Calculated properties

At the rev-vdW-DF2 level, HF adsorbed on the clean ZrN(100) surface (coverage 0.73 per nm², reacted: split into F (on Zr) and H (on Zr), 1 F-H bond opened) shows a shortest F(adsorbate)-Zr(surface) bond length of 1.97 Å.